{"compound": "C4H6O2", "space_group": "Fdd2", "method": "TM", "calculated direct band gap [eV]": 5.026}
{"compound": "palladium sulfide (PdS)", "space_group": "P63/mmc", "system": "biaxial ε∥ = -1%, (0001) plane", "method": "DFT (r2SCAN)", "remark": "doubtful", "average electron speed at the Fermi level [10⁵ m/s]": 3.417}